Calculated properties

| formula | space group | system | functional | remark | result |
|---|---|---|---|---|---|
| stepped Ir(211) with one Ir atom at a depth of 4.6 Å replaced by As | - | - | BEEF-vdW on rescaled rev-vdW-DF2 geometries | the same calculation in rev-vdW-DF2 missed its lab check on pure metals | As-on-Ir defect formation energy E_f (chemical potentials: gas-phase AsH3 − 3/2 H2 for As, elemental solid for Ir) 0.79 eV |
| aqueous cleavage of the Si-O bond of SiH-O at a corner of the cage Si4O6, whose other corners bear H (a cluster model of hydrogen silsesquioxane) by OH⁻ | - | with 3 extra explicit water molecules and 1 M etchant, via an associative route | PBE0-D3(BJ)/SMD//B3LYP-D4 | this method missed its lab check; in ωB97M-V/SMD it lies below a neighboring minimum, so is no barrier from that side | ΔG(TS2, 2 H transfers) vs. separated reactants at 25 °C 21.6 kJ mol⁻¹ |
| amorphous Al2O3 with 7.2 OH per nm² | - | reaction O-H* + MoO2Cl2 → O-MoO2Cl* + HCl at a full inhibitor layer of methanesulfonic acid (bound by MeSO3H + OH* → CH3SO3* + H2O; 3.6 per nm²), 1.11 nm² cell, gas at 10 Pa | transition-state theory on rev-vdW-DF2//r²SCAN+rVV10 | not checked against measurements; one patch of a glass that a learned potential made; the slab has a lower form; with estimated vibrations | common logarithm of the net per-site reaction rate in s⁻¹ at 250 °C, competition from other reactions ignored -12.7; common logarithm of the net per-site reaction rate in s⁻¹ at 400 °C, competition from other reactions ignored -10.0; common logarithm of the net per-site reaction rate in s⁻¹ at 550 °C, competition from other reactions ignored -8.1 |
| Al-terminated CsCl-type RuAl(100) with 16.1 O atoms per nm², deposited at random and annealed | - | mean of 2 samples, 142 Å² surface cell | PBEsol + Boltzmann transport | the same calculation in r2SCAN missed its lab check on pure metals; a wider cell would probably scatter more | degree of diffuse electron scattering, 1 - p (0 when purely specular) 0.443; slope of film resistivity versus inverse thickness per surface, thick-film limit 3.74 μΩ cm nm |
| bare (110)-oriented tungsten surface | - | ordered monolayer of the alkyne C6H10 (R-C≡CH → RCC* + ½ H2, R = butyl), 1-molecule cell, 3.54 molecules/nm² | rev-vdW-DF2 | this kind of calculation missed its lab check; such tilts were far too large | tilt angle of the tails relative to the surface normal 49 degrees |
| otherwise hydrogen-saturated 2×1 silicon (001) surface | - | band of the antisymmetric Si-H stretch of SiH3 bonded to Ge (2 modes per cell) at the reacting site after the step SiH3CH3(g) → SiH3* + CH3* (at the two atoms of one dimer (bare Ge and bare Ge)), simulation cell of 2.4 nm² | rev-vdW-DF2 | the product may have lower forms | mean length of the bonds involved in the stretch 1.496 Å |
| low-density non-crystalline InGaZnO4 (mass density 5.53 g/cm³) | - | H atom (neighbours Zn at 1.69 Å (which has 3 O), Zn at 1.69 Å (3 O); nearest O at 2.74 and 2.88 Å) at an O vacancy holding one H (charge -1; as H on metal; the missing O was bonded to 1 Ga and 3 Zn; nearest metals Zn at 2.0 Å, Ga at 2.2 Å, Zn at 2.5 Å, Zn at 2.5 Å and Zn at 2.7 Å) | r2SCAN | such values missed their lab check, which had only other elements; a learned potential made the glass; it may ionize in a larger cell; metals trap two of the electrons, and in HSE06 such forms are almost never as stable as charge +1 | ²H C_Q 0.066 MHz; η (EFG) 0.31 |
| amorphous In-Ga-Zn oxide (In:Ga:Zn = 1:3:6) | - | O atom (bonded to 1 Ga and 2 Zn; 2.64 Å from the defect) at interstitial H (charge +1; as a hydroxyl; nearest metals Zn at 2.4 Å, Zn at 2.5 Å, Zn at 2.7 Å, Ga at 2.9 Å and In at 2.9 Å) | HSE06 on r²SCAN geometries | such values missed their lab check; a learned potential made the glass; the sign means little, as η is near 1 | ¹⁷O quadrupolar coupling constant C_Q 3.14 MHz |
| β-Si3N4 | - | vanadium replacing silicon, total spin moment of 2 μB in the -1 charge state and 3 μB in the -2 charge state | r2SCAN | this method missed its lab check | trap level Et − Ev (-/2-) 4.53 eV; trap depth Ec − Et (-/2-) 0.45 eV |
| Nb3Cl8 | P-3m1, no. 164 | - | r²SCAN+rVV10//rev-vdW-DF2 | not checked against measurements; open d shells are described poorly without a U | ΔfH at T = 298 K, harmonic, referenced to Nb(s) + Cl2(g) at p(Cl2) = 1 bar -1.638 eV/atom |
| isolated Se⁰–W⁰ atom pair | - | vs. Ecm, classical scattering on the repulsive part of V(r), lowest state found | scalar-relativistic PBE0 | not checked against measurements | momentum transfer cross-section σmt at a collision energy of 100 eV 4.80 Å²; momentum transfer cross-section σmt at a collision energy of 300 eV 3.07 Å²; momentum transfer cross-section σmt at a collision energy of 1000 eV 1.72 Å²; momentum transfer cross-section σmt at a collision energy of 3000 eV 0.967 Å² |
| Al7GaN8 | Cm, no. 8 | chlorine interstitial, ordered phase of the alloy | DD-RSH-CAM | a lower state may be missing; this method missed its lab check | upper limit of the stable charge-state range 1 e; lowest charge state that is stable -1 e |
| the reaction 2 Ni(tmeda)Cl2(g) + 10 Al(CH3)2Cl(g) → Ni2Al3(s) + 7 Al(CH3)Cl2(g) + 2 tmeda(g) + 13 CH3(g) | - | tmeda: tetramethylethylenediamine | optB88-vdW//rev-vdW-DF2 | this method missed its lab check, putting depositions too far uphill | electronic energy change of the reaction, ΔE 18.04 eV; reaction Gibbs energy at 200 °C with all gaseous species at partial pressures of 1 bar 10.23 eV; reaction Gibbs energy at 300 °C with all gaseous species at partial pressures of 1 bar 8.88 eV; reaction Gibbs energy at 400 °C with all gaseous species at partial pressures of 1 bar 7.54 eV |
| H2(ads) + F(ads) → HF(ads) + H(ads) on Si/Ti-terminated Ti5Si3(0001) | - | - | rev-vdW-DF2 | the program warned about an electronic state; a much lower path may exist | breaking H–H bond length in the transition state 1.28 Å; TS H···F distance (bond formation) 1.03 Å; ν‡ (magnitude of the imaginary frequency, fixed slab) 132 1/cm; net Bader charge of the adsorbate at the transition state -0.71 e; ZPE correction to the forward barrier -0.03 eV |
| amorphous 3:2:1 indium-gallium-zinc oxide | - | Ga atom (bonded to 5 O at 1.85 to 2.07 Å), pristine structure from quench run 2 | r²SCAN with semicore states | such values missed their lab check; a learned potential made the glass | ⁷¹Ga C_Q 13.0 MHz |
| O-covered Mo(110) (0.50 ML, threefold sites, 2×1) | - | C atom (bonded to 3 H and N; one of 8 alike) of intact adsorbed Sn(NMe2)4, adsorbate coverage of 0.89 per nm² | r²SCAN on r²SCAN+rVV10 geometries | the hole is probably overscreened in this small cell; a charge-transfer final state, so the main line may lie higher | Bader charge of C with the core hole (hole charge included) -0.76 e; ΔN_Bader of the adsorbate (core-hole state minus ground state, overestimates charge transfer) 0.47 |